Q: What does HSE06-D3(BJ)//r²SCAN+rVV10 give for the reaction O-H* + MoCl5 → O-MoCl4* + HCl at a full inhibitor layer of 1-octanethiol (bound by OctSH + OH* → C8H17S* + H2O; 4.5 per nm²) on amorphous Al₂O₃ with 7.2×10¹⁴ OH/cm² (lateral cell area: 1.11 nm²) (remark: not checked against measurements; its electronic state is in doubt; one patch of a glass that a learned potential made; the separated products may be too high; the slab has a lower form)?
A: The reaction energy (from the separated reactants to the separated products) is 0.35 eV.

Q: What does RPBE//rev-vdW-DF2 give for the reaction Ti(CH3)* + H* → Ti* + CH4* on Al-terminated γ-TiAl(110) (remark: this method puts whole depositions too far uphill; may include the slab's own magnetism)?
A: The reaction energy (each species adsorbed separately) is 0.20 eV.

Task: estimate the HSE06-D3(BJ)//r²SCAN+rVV10 result for the reaction N-H* + N-SiH2(NHtBu)* → (N)2SiH2* + tBuNH2 (later ligand exchange; following N-H* + SiH2(NHtBu)2 → N-SiH2(NHtBu)* + tBuNH2; the grafted Si is bonded to one NH of the surface) on β-Si3N4(0001) with 6.0 NH2 and 6.0 NH per nm² (1.50 nm² cell) (remark: not checked against measurements).
Answer: reaction energy (to the separated products) 0.61 eV, reaction energy (to the adsorbed products, before desorption) 0.28 eV and desorption energy of the gaseous product 0.32 eV

Q: What does rev-vdW-DF2//r²SCAN+rVV10 give for the reaction [C4H9S]* + MoCl5 → Cl* + [C4H9S]MoCl4 at a full inhibitor layer of butanethiol (bound by BuSH → C4H9S* + ½ H2; 5.7 per nm²), less one molecule per cell, on clean Ru(0001) (lateral cell area: 1.57 nm²) (remark: not checked against measurements; the separated products may be too high)?
A: The reaction energy (from the separated reactants to the separated products) is 0.72 eV.

Task: estimate the rev-vdW-DF2 result for the reaction CH2OH* → HCHO* + H* on Mo(111) (remark: not checked against measurements).
Answer: reaction energy (each species adsorbed separately) -0.92 eV

Task: estimate the r²SCAN+rVV10//rev-vdW-DF2 result for the surface reaction SiH₄(ads) + Br(ads) → SiH₃(ads) + HBr(ads) on Si-terminated C49 TiSi₂(021) (a < c < b setting) (remark: not checked against measurements).
Answer: reaction energy (each species adsorbed separately) 0.61 eV

Q: What does RPBE//r²SCAN+rVV10 give for the etch step (*Si)2(*SiF)SiF + F2(g) → (*Si)2SiF2 + *SiF2 (F2 breaking the Si-Si dimer bond; biaxially strained by +2%) on F-terminated Si(100)-(2×1) (one F per dimer atom) (periodic slab with a lateral area of 1.23 nm²) (remark: not checked against measurements)?
A: The reaction energy (from the separated reactants to the product) is -7.43 eV.

Task: estimate the optB88-vdW//rev-vdW-DF2 result for AlH₃Cl* + WCl₄* → WHCl₄* + AlH₂Cl* on W(110) (remark: this method puts whole depositions too far uphill).
Answer: reaction energy (each species adsorbed separately) 0.09 eV

Q: What does r²SCAN+rVV10 give for the reaction [C4H10N]* + MoCl5 → Cl* + [C4H10N]MoCl4 at a full inhibitor layer of butylamine (bound by BuNH2 → C4H10N* + ½ H2; 5.6 per nm²) on TiN (100), bare (lateral cell area: 1.78 nm²) (remark: not checked against measurements; in the adsorbed product the ligand only bridges to the surface)?
A: The reaction energy (from the separated reactants to the adsorbed products) is -1.97 eV.

Task: estimate the r²SCAN+rVV10//rev-vdW-DF2 result for the step in which adsorbed Al(CH₃)₃Cl and adsorbed RuCl₃ react to give adsorbed Al(CH₃)₂Cl and adsorbed Ru(CH₃)Cl₃ on Al-terminated RuAl(100) (remark: this method puts whole depositions too far uphill; an adsorbate has partly split; a bond is so stretched that an adsorbate may be little more than its pieces).
Answer: reaction energy (each species adsorbed separately) -0.58 eV

Q: What does HSE06-D3(BJ)//r²SCAN+rVV10 with a CCSD(T) cluster correction give for the reaction O-MoCl4* + AlMe3 → O-MoMeCl3* + AlMe2Cl (ligand swap with a co-reactant; following O-H* + MoCl5 → O-MoCl4* + HCl; the grafted Mo is bonded to one O of the surface) on α-cristobalite SiO₂(101) with single silanols (one OH per surface Si) at 4.9 per nm² (1.63 nm² slab cell) (remark: not checked against measurements)?
A: The reaction energy (from the separated reactants to the separated products) is -0.92 eV, the reaction energy (from the separated reactants to the adsorbed products, before desorption) is -1.16 eV and the desorption energy of the gaseous product is 0.24 eV.

Task: estimate the RPBE//rev-vdW-DF2 result for the reaction cyclo[CH2CH2CHCHCH]* → CpH* + H* on Si-terminated hexagonal MoSi2(10-11) (remark: not checked against measurements).
Answer: reaction energy (each species adsorbed separately) -0.33 eV

Task: estimate the optB88-vdW//rev-vdW-DF2 result for the reaction Ta(N(CH3)2)4(NH2)* → Ta(HN(CH3)2)(N(CH3)2)3(NH)* on N-terminated ε-TaN(10-11) (remark: this method puts whole depositions too far uphill).
Answer: reaction energy (each species adsorbed separately) -0.48 eV

Q: What does r²SCAN+rVV10//rev-vdW-DF2 give for loss of one I from SiI₂OC(CH₃)(CHC(CH₃)(O))* to form SiIOC(CH₃)(CHC(CH₃)(O))* and I* on Si-terminated NiSi₂(111) (remark: not checked against measurements)?
A: The reaction energy (each species adsorbed separately) is -0.31 eV.

Task: estimate the r²SCAN+rVV10//rev-vdW-DF2 result for CH₃NH(ads) → CH₃N(ads) + H(ads) on the Rh(111) surface (remark: not checked against measurements; the slab's lower magnetic state isn't used).
Answer: reaction energy (each species adsorbed separately) -0.56 eV

Q: What does optB88-vdW//r²SCAN+rVV10 give for the reaction Hf(NMe2)4 → C8H23HfN4* + H* (by C-H scission; Hf(NMe2)4 = tetrakis(dimethylamido)hafnium) at a full inhibitor layer of acetic acid (bound by AcOH + OH* → C2H3O2* + H2O; 3.8 per nm²) on Ru(0001) surface covered by disordered RuO₂ with 3.8 OH/nm² (Ru native-oxide model) (lateral cell area: 1.57 nm²) (remark: not checked against measurements; a product has no bond to the surface, and might desorb; its electronic state is in doubt; one patch of a glass that a learned potential made)?
A: The reaction energy (from the separated reactants to the adsorbed products) is -1.09 eV.

Q: What does RPBE//rev-vdW-DF2 give for the dissociation step *CH₃C → *CH₃ + *C on the (211) facet of Ir (remark: not checked against measurements)?
A: The reaction energy (each species adsorbed separately) is 0.40 eV.

Task: estimate the RPBE//rev-vdW-DF2 result for the decomposition SiClN(CH₃)₂* → SiN(CH₃)₂* + Cl* over Ni-terminated δ-Ni₂Si(100), indexed with b < a < c (remark: not checked against measurements).
Answer: reaction energy (each species adsorbed separately) -0.03 eV

Task: estimate the r²SCAN+rVV10//rev-vdW-DF2 result for the reaction CHCHCHCCH* → CHCHCHC* + CH* on Co/Si-terminated CoSi(100) (remark: not checked against measurements; the slab's lower magnetic state isn't used).
Answer: reaction energy (each species adsorbed separately) -0.32 eV

Task: estimate the rev-vdW-DF2 result for the surface reaction Al(C₂H₅)₃(ads) + IrCl(CO)₃(ads) → Al(C₂H₅)₃Cl(ads) + Ir(CO)₃(ads) on Al/Ir-terminated IrAl(110) (remark: this method puts whole depositions too far uphill; a bond is so stretched that an adsorbate may be little more than its pieces).
Answer: reaction energy (each species adsorbed separately) -0.37 eV

Task: estimate the r²SCAN+rVV10//rev-vdW-DF2 result for dissociation of adsorbed PH into adsorbed H and adsorbed P on Si-terminated RhSi(011) with the MnP structure (b < a < c setting) (remark: not checked against measurements).
Answer: reaction energy (each species adsorbed separately) -0.33 eV

Q: What does HSE06-D3(BJ)//r²SCAN+rVV10 give for the reaction CH3* + H* → CH4(g) (recombinative desorption) at two neighbouring top atoms (Sc-CH3 and Ga-H) on GaN(0001) surface with spectator H adatoms away from the reaction site (75% H coverage of the top-layer atoms, lateral cell area 1.05 nm²) (remark: not checked against measurements)?
A: The reaction energy (to the separated products) is 1.03 eV.

Task: estimate the r²SCAN+rVV10//rev-vdW-DF2 result for the splitting of surface-bound MoCl₃ into surface-bound MoCl₂ and one chlorine adatom on the (001) face of beta-Mo₂N terminated by molybdenum and nitrogen (remark: this method puts whole depositions too far uphill).
Answer: reaction energy (each species adsorbed separately) -0.35 eV

Q: What does optB88-vdW//rev-vdW-DF2 give for the decomposition SiCl₂I₂* → SiClI₂* + Cl* over Si-terminated PtSi(011), indexed with b < a < c (remark: not checked against measurements; a pose with a barely broken bond is lower; a bond is so stretched that an adsorbate may be little more than its pieces)?
A: The reaction energy (each species adsorbed separately) is -1.74 eV.